DFT results

Crystal; Symmetry; System; Theory; Remark; Result
wurtzite Al0.75Sc0.25N with Zn on 2.08% of the cation sites and O on 2.08% of the anion sites; -; stress-free, one quasi-random Al35Sc12ZnN47O cell, single domain; PBEsol; not checked against measurements; "piezoelectric constant e33 2.34 C/m²; piezoelectric constant e31 -0.74 C/m²; piezoelectric constant e15 -0.30 C/m²; piezoelectric constant e31,f of a clamped film -2.07 C/m²"
gas-phase dissociative ionization e⁻ + InMe2I → InMeI + CH3⁺ + 2 e⁻; -; -; r²SCAN-D4//ωB97X-D3(BJ); not checked against measurements; thermochemical threshold energy at 0 K 12.48 eV
zinc-blende AlAs; F-43m; Nb on Al's site; r²SCAN with HSE06 band edges; -; lowest stable charge 0.00 e
TaSi2; P6222; Na migration by the vacancy mechanism, on Si's site, paired with a vacancy of Si; optB86b-vdW on r²SCAN geometries; the same calculation in r2SCAN missed its lab check; activation energy of diffusion at a fixed vacancy concentration 0.83 eV
monoclinic ZrO₂(1̄11), hydroxylated (4.5 bridging OH per nm²); -; reaction O-H* + HfCpCl3 → O-HfCl3* + CpH (HfCpCl3 = trichloro(cyclopentadienyl)hafnium), 1.33 nm² cell; r²SCAN+rVV10; "this method missed its lab check on barriers; a higher saddle may lie on the way"; transition-state energy (relative to the separated reactants) -1.84 eV
clean a-InGaZnO₄ slab; -; "Cl atom (bonded to Si; one of 2 alike) of intact adsorbed SiHCl3, coverage 0.86 per nm²"; r²SCAN+rVV10; "one small patch, and a learned potential made the glass; partly dissociated, with a bond stretched by over 18%; at best metastable, as a reacted form is lower"; "bond length Cl-Si 2.02 Å; height above the adsorbate-free surface's top heavy atom 1.3 Å"
amorphous indium zinc oxide with an atomic In:Zn ratio of 1:1; -; O atom (bonded to 3 In and 1 Zn at 2.11 to 2.27 Å), defect-free, quenched sample 3; LAK on r²SCAN geometries; "such values missed their lab check; a learned potential made the glass"; quadrupole coupling C_Q of ¹⁷O -2.68 MHz
B-Ta2O5; C2/c; interstitial B; HSE06; "a lower state may be missing; this method missed its lab check on levels"; "zero phonon line (hole capture at charge +2) 4.16 eV; relaxation energy (hole capture at charge +2) 0.85 eV; mean phonon energy (hole capture at charge +2) 92 meV; lower bound on the Huang Rhys factor (hole capture at charge +2) 9.2; classical barrier to nonradiative capture (hole capture at charge +2) 3.22 eV; emission peak if radiative (hole capture at charge +2) 3.31 eV"
the gas-phase ion-pair formation e⁻ + WOCl4(PMe3) → WCl4(PMe3)⁺ + O⁻ + e⁻; -; -; B2GP-PLYP-D3(BJ)//ωB97X-D3(BJ); not checked against measurements; thermochemical threshold energy at 0 K 11.74 eV
peroxo defect of charge +2 arising from hole self-trapping in noncrystalline In-Zn oxide (In:Zn molar ratio 1:3); -; on atoms within a few Å of an O site at the top of the valence band, originally bonded to Zn at 1.90 Å, Zn at 1.92 Å, Zn at 2.01 Å, Zn at 2.06 Å, Fermi level at the conduction band minimum, against the perfect film; HISS; "a learned potential made the glass; not checked against measurements, and a related check on crystals missed; one site in one model"; formation energy (charge +2) 3.90 eV
α-cristobalite SiO2(101) with 4.9 Si-H per nm²; -; etch step (*O)3SiH + HF(g) → (*O)2SiHF + *OH (HF breaking the Si-O back bond), 1.63 nm² cell; HSE06-D3(BJ)//r²SCAN+rVV10 with a CCSD(T) cluster correction; not checked against measurements; "adsorption energy before reaction (negative if bound) -0.26 eV; reaction energy (from the separated reactants to the product) 0.14 eV"
tetragonal (P42/nmc) ZrO2 with Al on 6.25% of the cation sites, Gd on 6.25% of the cation sites and compensating vacancies on 3.12% of the O sites; -; stress-free, one quasi-random Zr28Al2Gd2O62 cell; r²SCAN+rVV10; -; "mean Bader charge of Al 2.58 e; mean Bader charge of Zr 2.69 e; mean Bader charge of Gd 2.23 e; mean Bader charge of O -1.37 e"
aluminium nitride; -; C interstitial defect, charge +1, spin 1/2, about Cs symmetry, nucleus: C with 1 N at 1.24 Å and 2 Al at 1.95 to 1.96 Å, part of the defect, 1.24 Å from the atom with the most spin; DD-PBE0 on HSE06 geometries; -; "isotropic ¹³C hyperfine coupling a -18.4 MHz; axial ¹³C hyperfine coupling b (A∥ = a + 2b) 33.9 MHz; net spin on the atom (in its Voronoi cell) 0.272 electrons"
(CH3)3CNH2 adsorbed on Ru(0001) precovered with 2.5 acac per nm²; -; 1.59 nm² cell, acac: acetylacetonate; rev-vdW-DF2; "this method missed its lab check on clean surfaces; the clean surface's cell may differ in width"; change in adsorption energy from the clean surface (positive if weaker) 0.52 eV
TiO₂(101) (anatase, clean surface); -; ordered monolayer of the phosphonic acid C18H39O3P (R-PO(OH)2 → RPO3H* + H*, R = octadecyl, H* on a surface anion), 5.17 molecules per nm², 2 per cell; r²SCAN+rVV10 on rev-vdW-DF2 geometries; "this kind of calculation missed its lab check; such changes were mostly too negative; protons moved, so the layer isn't quite the equation's product"; change in work function on coating (the step in the vacuum level, with no band bending) -1.42 eV
aqueous conversion of [In(C2H6O2)(H2O)5]³⁺ (octahedral, singlet, ligand bound by 1 alcohol OH, protonated at alcohol O and coordinated alcohol O) to [In(C2H6O2)(H2O)6]³⁺ (capped trigonal prismatic, singlet, ligand bound by 1 alcohol OH, protonated at alcohol O and coordinated alcohol O); -; "balanced by liquid water; ligand, in any protonation state: ethylene glycol"; PBE0-D3(BJ)/SMD//B3LYP-D4 with no outer waters; not checked against measurements; standard Gibbs energy change at 25 °C 17.0 kJ/mol
electron-impact ion-pair formation from gas-phase MoH₂Cl₄ giving rearranged MoH₂Cl₃⁺ and Cl⁻; -; -; CCSD(T)//ωB97X-D3(BJ); "not checked against measurements; some of this molecule's thresholds have a large triples correction; the neutral has a lower form"; thermochemical threshold energy at 0 K 6.89 eV
copper at the coincidence interface joining Ru(0001) to a graphene bilayer; -; one solute atom per 0.82 nm², matched at 13:16 surface cells, rotated by 13.9°, graphene strained by -1% and -1%; rev-vdW-DF2; "the same calculation in r2SCAN missed its lab check; an idealized interface, with no sites tried inside the graphene"; Rice-Wang change in the work of separation per solute atom (negative if embrittling) (solute on the Ru fracture surface) -0.01 eV
clean cubic TaN(100) in a distorted geometry; -; Cl atom (bonded to Ta of the surface) of reacted SiH2Cl2 (split into ClH2Si (on Ta) and Cl (on Ta)), coverage 0.65 per nm²; PBEsol ΔSCF on r²SCAN+rVV10 geometries; "its lab check passed, but had no case like this; the thin slab distorts; the surface is metastable, as it has a lower form; the slab is probably too thin, so it may be 0.4 eV off; other products may be lower"; core-level Cl 2p3/2 binding energy (from the Fermi level, calibrated to one measured line) 198.42 eV
dissociation of adsorbed CH₃CH into adsorbed CH₂CH and H on Ni/Si-terminated NiSi(010) (b < a < c setting); -; -; rev-vdW-DF2; not checked against measurements; reaction energy (each species adsorbed separately) 0.13 eV
rearranged hydroxylated hexagonal La₂O₃(0001) surface with OH groups, after substitution of Br for 2.5 OH per nm²; -; 1.20 nm² cell; HSE06//r²SCAN+rVV10; a rebuilt layer, which a real surface needn't reach; shift of the vacuum level from the unmodified surface (against the potential deep in the slab) 1.47 eV
clean mixed-dimer InP(001)-(2×4) surface; -; neutral Zn atom on In's site, 2.77 nm² cell; r²SCAN+rVV10; "this method missed its lab check; includes a rearrangement of the surface"; segregation energy from the sixth atomic layer to the second atomic layer (a fourfold site next to one cation) (negative if favourable) 0.00 eV
In segregant at the N-terminated Cu(111)/WC-type TaN(0001) coincidence interface; -; one solute atom per 0.66 nm², matched at 4:3 surface cells, rotated by 30°, TaN strained by -0.6% and -0.6%; r²SCAN; "this method missed its lab check; an idealized interface, with no sites tried inside the TaN; the fracture surfaces are metastable"; "Rice-Wang change in the work of separation per solute atom (negative if embrittling) (solute on the TaN fracture surface) -1.47 eV; change in the work of separation per area (solute on the TaN fracture surface) -0.35 J/m²"
the gas-phase abstraction SiF4 + CH3 → SiF3 + CH3F; -; -; ωB97X-D3(BJ); -; "C-F distance (new bond in the second product) 1.39 Å; C-F Mayer bond order (new bond in the second product) 0.86; Hirshfeld charge on the C in the second product -0.01 e"